Formula & Space group & Method & Net moment [μB/atom] \\
\hline
Mo3MnAl2C2 & P3m1, no. 156 & BEEF-vdW & 0.2 \\
BaSrTiRuO6 & F-43m, no. 216 & hybrid DFT (HSE06) & 0.2 \\
IrCr2SbO8 & Cmmm & DFT-LDA & 0.3 \\
CrWO4 & P-1, no. 2 & hybrid DFT (HSE06) & 0.5 \\